Al2CuNi (Imm2), under biaxial strain of +2% in the (001) plane | PBEsol | density of states within about 0.2 eV of the Fermi energy: 0.389 states/eV per atom | mean Fermi speed: 6.595 10⁵ m/s | energy difference ΔE with respect to the unstrained lattice: 7.661 meV/atom | average in-plane normal stress (+ tensile, − compressive): 4.787 GPa
WNb2HfC3 (R3m) | r2SCAN | density of states within about 0.2 eV of the Fermi energy: 0.346 states/eV per atom